We ran DFT-r2SCAN on In substituting for Al in CuGa4Al (I4/mcm) (1 in 4) and found that its density of states N(E) averaged over approximately EF ± 0.4 eV is 0.295 states/eV per atom.

When a neutral C interstitial in W3GaAl3Ge2 (C2) (27-atom cell) is calculated with DFT-PBEsol, the density of states N(E) averaged over approximately EF ± 0.4 eV is 0.385 states/eV per atom.

We ran DFT-PBEsol on Va_C⁰ (next to 6 Ti) in TaTi3C4 (Pm-3m, cubic) (32-atom simulation cell) and found that its density of states N(E) averaged over approximately EF ± 0.4 eV is 0.280 states/eV per atom.

When Pd_Mo in A15 Mo3Pt (Pm-3n, cubic) (x_Pd = 2.08%) is calculated with DFT (LDA) (remark: doubtful), the density of states N(E) averaged over approximately EF ± 0.4 eV is 1.004 states/eV per atom.

When H_i⁰ in Sr2Pd4P3Sb (P-4m2, tetragonal) (30-atom simulation cell) is calculated with DFT-PBEsol, the density of states N(E) averaged over approximately EF ± 0.4 eV is 0.448 states/eV per atom.

We ran DFT-HSE06 on Fe_Co (site 2 of 3) in La2Co5B4 (Fmmm, orthorhombic) (substituted fraction x = 1/15) and found that its density of states N(E) averaged over approximately EF ± 0.4 eV is 0.190 states/eV per atom.

We ran DFT-HSE06 on HfNi6Ga6 (C2/m, monoclinic) and found that its density of states N(E) averaged over approximately EF ± 0.4 eV is 0.422 states/eV per atom.

When Ta_Co⁰ in TaCo2Cu (P4/mmm, tetragonal) (32-atom simulation cell) is calculated with DFT-HSE06, the density of states N(E) averaged over approximately EF ± 0.4 eV is 0.262 states/eV per atom.